Compound  Symmetry  Case  Method  Remark  Result
orthorhombic Sr5Ge2Sb  Fmmm, #69  neutral vacancy on the Ge sublattice (VGe), 32-atom simulation cell  r2SCAN+SOC  -  DOS within ~0.4 eV of E_F 0.393 states/eV per atom
orthorhombic Hf4Zr3Ti  Pmn2_1, #31  Y-on-Zr substitution (YZr) (site 1 of 2), 1-in-12 replacement  PBEsol  -  DOS within ~0.4 eV of E_F 1.070 states/eV per atom
tetragonal YNbAsO  P4/nmm, #129  neutral Y-on-Nb antisite defect (YNb), 32-atom simulation cell  LDA  -  DOS within ~0.4 eV of E_F 0.438 states/eV per atom
trigonal Y6RuGa2  P31m, #157  neutral vacancy on the Y sublattice (VY) (12-fold site), 27-atom simulation cell  PBEsol  doubtful: the average over energy may be far from the value at the Fermi level itself, and can even change the other way  DOS within ~0.4 eV of E_F 1.000 states/eV per atom
Ta3MoN4  P2/m  As substituting for N (next to 1 Mo and 5 Ta), 1 in 16  PBEsol  -  DOS within ~0.4 eV of E_F 0.355 states/eV per atom
AlB2-type HfB2  P6/mmm  Re substituting for Hf, 1 in 8  r²SCAN  -  DOS within ~0.4 eV of E_F 0.178 states/eV per atom
tetragonal MgLa2Si2  P4/mbm, #127  -  optB86b-vdW  -  DOS within ~0.4 eV of E_F 0.433 states/eV per atom
trigonal Sc3CoAl3Sn2  P31m, #157  neutral vacancy on the Al sublattice (VAl), 27-atom simulation cell  r2SCAN+rVV10  -  DOS within ~0.4 eV of E_F 0.383 states/eV per atom
tetragonal Au2In2SnSb  P-4m2, #115  -  r2SCAN+SOC  -  DOS within ~0.4 eV of E_F 0.371 states/eV per atom
BaSrPtZn  R3m  K substituting for Sr, 1 in 7  PBEsol  -  DOS within ~0.4 eV of E_F 0.689 states/eV per atom
Ni2CuAl3  P21/m  -  TM  -  DOS within ~0.4 eV of E_F 0.300 states/eV per atom
trigonal Sr2Au3Ga6  P31m, #157  neutral vacancy on the Sr sublattice (VSr), 33-atom simulation cell  HSE06  -  DOS within ~0.4 eV of E_F 0.354 states/eV per atom
tetragonal HfW3N2  P4mm, #99  -  revTPSS  -  DOS within ~0.4 eV of E_F 0.320 states/eV per atom
orthorhombic Hf4AuGeC2  Amm2, #38  -  EV93  -  DOS within ~0.4 eV of E_F 0.436 states/eV per atom
tetragonal MgHf2Ni9  P4/mmm, #123  Zr-on-Hf substitution (ZrHf), 1-in-8 replacement  SCAN+rVV10  -  DOS within ~0.4 eV of E_F 0.576 states/eV per atom; electron spin polarization in an energy window around E_F -36.62 %; net magnetic moment of the simulation cell (spin only) 5.055 Bohr magnetons; highest spin moment of any atom 0.552 Bohr magnetons
tetragonal La14YAl  P4/mmm, #123  -  r2SCAN+rVV10+SOC  -  DOS within ~0.4 eV of E_F 1.389 states/eV per atom
orthorhombic Y2AgCu4Ga3  C222, #21  -  TM  -  DOS within ~0.4 eV of E_F 0.539 states/eV per atom
tetragonal RuIr6Ga  P4/mmm, #123  neutral B interstitial (B(i)), 32-atom simulation cell  r²SCAN  -  DOS within ~0.4 eV of E_F 0.628 states/eV per atom
tetragonal Sn2Ge3  I4_1, #80  -  LAK  -  DOS within ~0.4 eV of E_F 0.029 states/eV per atom
tetragonal La2CuIn7  P4mm, #99  neutral vacancy on the In sublattice (VIn) (site 2 of 5), 30-atom simulation cell  SOGGA  -  DOS within ~0.4 eV of E_F 0.411 states/eV per atom
tetragonal Nb4N5  I4/m, #87  C-on-N substitution (CN) (5-fold site), 1-in-20 replacement  MS-B86bl  -  DOS within ~0.4 eV of E_F 0.224 states/eV per atom
hexagonal titanium  P6/mmm, #191  -  MS1  -  DOS within ~0.4 eV of E_F 1.018 states/eV per atom
tetragonal HfTiMoCu  P4mm, #99  neutral vacancy on the Hf sublattice (VHf), 32-atom simulation cell  optPBE-vdW  -  DOS within ~0.4 eV of E_F 0.931 states/eV per atom
monoclinic Sc3CoRh2Pt6  C2/m, #12  -  PBEsol  -  DOS within ~0.4 eV of E_F 0.859 states/eV per atom; electron spin polarization in an energy window around E_F -18.08 %; polycrystalline shear modulus in the Voigt-Reuss-Hill approximation 109.0 GPa; VRH-averaged elastic modulus E 279.3 GPa; maximum zone-centre phonon frequency ω_max of the modelled cell 269.0 cm^-1; highest spin moment of any atom 1.480 Bohr magnetons
trigonal CaPdIn  P31m, #157  Pt-on-Pd substitution (PtPd) (next to 3 Ca and 6 In), 1-in-9 replacement  OFR2  -  DOS within ~0.4 eV of E_F 0.485 states/eV per atom
Ba3Sr2Al5Sn  P-6m2  Si substituting for Al (4-fold site), 1 in 20  HSE03  -  DOS within ~0.4 eV of E_F 0.335 states/eV per atom
triclinic MnFeCo3Ni2Pd  P-1, #2  -  PBEsol  -  DOS within ~0.4 eV of E_F 1.171 states/eV per atom; electron spin polarization in an energy window around E_F -19.16 %; highest spin moment of any atom 2.839 Bohr magnetons; mixing enthalpy with respect to C2/m MnFeCo3Ni3 and C2/m MnFeCo3Pd3 26.54 meV atom⁻¹
orthorhombic V14WMo  Cmmm, #65  -  r²SCAN  -  DOS within ~0.4 eV of E_F 1.396 states/eV per atom
monoclinic Zr4AsSe3S2  C2/m, #12  -  TM  -  DOS within ~0.4 eV of E_F 0.396 states/eV per atom
monoclinic AgCu3Ni2Sn2  C2/m, #12  -  OFR2  -  DOS within ~0.4 eV of E_F 0.371 states/eV per atom
monoclinic Hf2Ni2Si3  P2_1/m, #11  neutral Ni interstitial (Ni(i)), 28-atom simulation cell  r²SCAN  -  DOS within ~0.4 eV of E_F 0.372 states/eV per atom
tetragonal Sr2MgCu3As4  P-4m2, #115  neutral vacancy on the As sublattice (VAs) (site 1 of 3), 40-atom simulation cell  r²SCAN  -  DOS within ~0.4 eV of E_F 0.154 states/eV per atom